At the HSE06 with spin–orbit coupling level, valence-band holes in thoreaulite (SnTa₂O₆) shows a Seebeck coefficient at 600 K and a carrier concentration of 1e+18 cm⁻³ of 638 μV K⁻¹, a Seebeck coefficient at 600 K and a carrier concentration of 1e+19 cm⁻³ of 440 μV K⁻¹, a Seebeck coefficient at 600 K and a carrier concentration of 1e+20 cm⁻³ of 245 μV K⁻¹ and a Seebeck coefficient at 600 K and a carrier concentration of 1e+21 cm⁻³ of 79 μV K⁻¹.
At the r2SCAN with spin–orbit coupling level, valence-band holes in Pd₅SnSi (space group #123) (remark: The undoped crystal's own electrons and holes change the coefficient by 10 μV/K or more up to 10²⁰ per cm³ at 300 K, up to 10²¹ at 600 K and up to 10²¹ at 900 K, and the second set's often at heavier doping and lower temperature too. Those values hang on the overlap, and on giving electrons and holes the same relaxation time) shows a Seebeck coefficient at 600 K and a carrier concentration of 1e+18 cm⁻³ of 7 μV K⁻¹, a Seebeck coefficient at 600 K and a carrier concentration of 1e+19 cm⁻³ of 7 μV K⁻¹, a Seebeck coefficient at 600 K and a carrier concentration of 1e+20 cm⁻³ of 8 μV K⁻¹ and a Seebeck coefficient at 600 K and a carrier concentration of 1e+21 cm⁻³ of 14 μV K⁻¹.